Calculated properties

formula	space group	method	remark	bulk-to-shear modulus ratio	longitudinal sound velocity [km s⁻¹]	transverse sound velocity [km s⁻¹]	Debye velocity [km s⁻¹]	T_Debye [K]	lower limit of lattice thermal conductivity [W/(m·K)]
rhombohedral CsHf2(AsO4)3	R-3c	DFT (r2SCAN)	-	2.12	5.46	2.94	3.28	386	0.98
VFeRuPt	Pmmm	DFT (r2SCAN)	metallic, and in good metals electrons carry most of the heat	1.98	5.37	2.95	3.28	409	1.1